compound & symmetry & functional & remark & result \\
\hline
ordered FeGa$_{0.5}$Al$_{1.5}$ & P4mm, tetragonal & r²SCAN & - & E$_{compound}$ − E$_{competing}$ phases 31 meV/atom \\
B$_{2}$H$_{5}$Cl & P2$_{1}$/m, monoclinic & HSE & - & computed minimum direct band gap 6.34 eV \\
Ti$_{2}$LaSrO$_{6}$ & I$\bar{4}$2m, tetragonal & r²SCAN & the magnetic order is undecided & total magnetic moment per atom 0.03 μ_B/atom \\
Cu$_2$CdTiTe$_4$ & P-42m & r2SCAN+rVV10 & - & ρ$_{calc}$ 5.81 g/cc; E$_{compound}$ − E$_{competing}$ phases 22 meV/atom; E$_{coh}$ per atom 3.54 eV atom⁻¹ \\
Cs2LaNpO6 & Fm-3m & r²SCAN & - & average volume per atom 18.0 Å³ per atom \\
Cd$_{2}$CaAsP & P3m1, trigonal & HSEsol & - & average volume per atom 22.6 Å³ per atom \\
ZrMnSr$_{2}$O$_{6}$ & Fm$\bar{3}$m, cubic & r2SCAN+U & - & formation energy from the elements -3.12 eV atom⁻¹ \\
SnZnSr & P6$_{3}$/mmc, hexagonal & r²SCAN & - & ρ$_{calc}$ 5.33 g/cc; E$_{compound}$ − E$_{competing}$ phases -48 meV/atom; E$_{coh}$ per atom 2.80 eV atom⁻¹; density of states at the Fermi level 0.13 per eV per atom \\